Simulation summary

| formula | symmetry | case | method | remark | calculated VBM–CBM gap [eV] | expt. |
|---|---|---|---|---|---|---|
| SiO2 | #9 | at 4 GPa | HSE06@PBE | - | 7.79 | SiO2 (phase not stated) at ambient pressure: band gap = 9.0 eV (300 K) |
| Na2H6SnO6 | - | 2D form | PBEsol | - | 3.99 | - |
| ZrTi3O8 | #6 | - | HSE06 | - | 4.50 | - |
| GeSi3 | #160 | -3% biaxial strain in the (0001) plane | PBE | - | 0.20 | - |
| VMo2CrN4 | #187 | +3.6% shear strain between [11-20] and [0001] | LDA | - | 0.00 | - |
| In2PAs | #115 | +3% uniaxial strain along [100] | PBE+D3 | doubtful: the gap is so narrow that the bands may be crossed or inverted | 0.04 | - |
| InGaSSe | #160 | -3% uniaxial strain along [11-20] | HSE06@PBE | - | 1.82 | - |
| Fe4CoMnNi2 | #123 | - | PW91 | - | 0.00 | - |
| NbWAl6 | #123 | at 4 GPa | r²SCAN+SOC | - | 0.00 | - |
| InSbPAs | #25 | - | PBE+SOC | - | 0.00 | - |
| Sr2LaNbO6 | #25 | +3% biaxial strain in the (001) plane, other dimensions held | PBE0@PBE | - | 4.77 | - |
| CdSnSi2O7 | #5 | - | HSE06@PBE | - | 4.53 | - |
| Cd2SeS | Pmn21 | +1% biaxial strain in the (001) plane | LDA (VWN) | - | 0.40 | - |
| zinc-blende ZnS | #216 | - | HSE06+SOC | - | 3.21 | band gap = 3.6 eV (β, 0 K) |
| Rb2PbGeO4 | #5 | - | PBE0@PBE | - | 4.59 | - |
| LuNbS6 | - | sheet, +3% uniaxial strain in its plane, at right angles to a shortest lattice vector | WC | - | 0.00 | - |